Formula	Symmetry	Case	Theory	Result
TaWO4	Cmmm	-1% biaxial strain in the (001) plane	DFT (PBE)	maximum first-shell Ta–neighbour separation r_max 2.068 Å; εzz (z normal to the (001) plane) 0.837 %
orthorhombic N3TaVW	Amm2, No. 38	at p = 1.5 GPa	DFT (r2SCAN)	maximum first-shell Ta–neighbour separation r_max 2.191 Å; volume change -0.412 %